DFT results

hcp elemental cadmium, 6 GPa | optB86b-vdW (remark: doubtful: the k-mesh, or the interpolation on it, may be too coarse) | (ρλ)_ab: 10.59 10⁻¹⁶ Ω m² | product of resistivity and electron mean free path along the c direction: 7.274 10⁻¹⁶ Ω m²
YGeNO2 [Imma] | mBJ | calculated Eg^dir: 2.776 eV